We ran r²SCAN on beta-ZnC2O4 and found that its high-frequency dielectric constant ε_∞ is 3.04.

When La2AlSi3 (lanthanum aluminum silicide) (Imm2) is calculated with r²SCAN+rVV10, the ΔH_f is -0.7 eV atom⁻¹.

We ran PBE, for the best-conducting or the mean polarisation on CsCu3S3 (cesium copper sulfide) (P-62m) (wavelength: 633, thickness: 10) and found that its lowest plasmon excitation energy (polarization-averaged or polarized along the best-conducting direction) is 2.32 eV and its photon energy for an interband contribution of 1 to the imaginary permittivity (light polarized along the best-conducting direction or polarization-averaged) is 0.43 eV.

When NbO2F (P4/mmm) is calculated with HSE06, the computed energy gap is 2.4 eV. In the lab, NbO2F (ReO3 type, Pm-3m) shows an optical gap of 3.1 eV (diffuse reflectance).